Simulation summary

Within DFT-PBEsol, BaSbH in P1 (-1.5% isotropic strain within the (010) plane) is found to have a longest Sb–neighbour distance in the first coordination sphere of 2.917 angstrom and an ε_zz (z normal to the (010) plane) of 1.197 %.
InAl3Ga4As6Sb2 in Cm (under uniaxial strain of +2.4% in the [100] direction) was studied in DFT-HSE06, where its longest Sb–neighbour distance in the first coordination sphere equals 2.732 angstrom and its average transverse strain equals -0.534 %.
Within DFT-r2SCAN, Y6AsBi3Sb2 in C2 (under uniaxial strain of +1.5% in the [100] direction) is found to have a longest Sb–neighbour distance in the first coordination sphere of 3.161 angstrom and an average transverse strain of -0.409 %.
In6PBi2Sb3 in Cm (+3% uniaxial strain along [001]) was studied in DFT-r2SCAN, where its longest Sb–neighbour distance in the first coordination sphere equals 2.962 angstrom and its average transverse strain equals -0.837 %.